First-principles data

DFT-r2SCAN run on Cr4GeS8(111) surface [F-43m, cubic], terminated by Ge over 4 S, from the bulk band edges finished: ionization potential = 6.4 eV
DFT-r2SCAN run on Ba4TiRu3O12(01-12) surface [R-3m, rhombohedral], terminated by BaO over BaO, from the bulk band edges finished: ionization potential = 2.3 eV
DFT-HSE06 run on Rb2Se5(101) surface [P212121, orthorhombic], terminated by Se over Se, Se and RbSe, from the bulk band edges finished: ionization potential = 5.0 eV
DFT-r2SCAN run on Bi2MoO6(110) surface [Cmce, orthorhombic], terminated by O over Bi, O and MoO2, from the bulk band edges finished: ionization potential = 7.0 eV
DFT-r2SCAN run on calcite calcium carbonate(10-14) surface, terminated by O over CaCO, from the bulk band edges finished: ionization potential = 6.5 eV
DFT-HSE06 run on distrontium zinc disilicate(110) surface [P-421m, tetragonal], terminated by SiO over 2 O, from the bulk band edges finished: ionization potential = 7.5 eV
DFT-HSE06 run on AgCoPO4(100) surface [P-1, triclinic], terminated by O over O and AgP, from the bulk band edges finished: ionization potential = 7.4 eV
DFT-r2SCAN run on FePSe(001) surface [P21/c, monoclinic], terminated by P over Se, from the bulk band edges finished: ionization potential = 5.3 eV